DFT results

amorphous SiO2 with 4.1 OH per nm², Mo(C6H6)2 adsorbed, 1.45 nm² cell | r2SCAN+rVV10 (remark: one patch of a glass that a learned potential made; the slab has a lower form) | change in the surface-normal dipole moment per cell on adsorption, positive if its positive end is on the vacuum side: 0.28 e Å | shift in the adsorption energy due to zero-point vibrations: 0.06 eV | entropy of adsorption in the harmonic approximation at 250 °C and 1 bar: -168 J/(mol K)